Calculated properties

We ran one-shot HSE06 on r2SCAN+rVV10 orbitals and geometries on a free-standing (-101) slab of monoclinic (P21/c) ZrO2 with 8 cation layers (1 HF(ads) per side per cell, cell area 35 Å²) (remark: not checked against measurements; sensitive to the arrangement of H; the k-mesh can miss a band edge) and found that its electron affinity (EA) based on the bulk conduction band edge, averaged over the top and bottom surfaces is 3.04 eV. When a free-standing (110) slab of monoclinic (P21/c) HfO2 with 8 cation layers (bare slab, in-plane cell relaxed, areas from the unrelaxed cell) is calculated with HSE06 on r2SCAN+rVV10 geometries (remark: not checked against measurements; the k-mesh can miss a band edge), the electron affinity (EA) based on the bulk conduction band edge, averaged over the top and bottom surfaces is 1.25 eV. When a free-standing Hf0.5Zr0.5O2 slab (parent phase: tetragonal P42/nmc, orientation: (001), cation layers: 2) (indexed on a 3.6 × 3.6 × 5.2 Å cell, Hf and Zr in alternate planes, in-plane lattice relaxed, with areas as cut, bare, held to its symmetry) is calculated with r2SCAN+rVV10 (remark: not checked against measurements; keeps its phase only while its symmetry is held; the k-mesh can miss a band edge), the electron affinity (EA) based on the bulk conduction band edge, averaged over the top and bottom surfaces is 3.19 eV.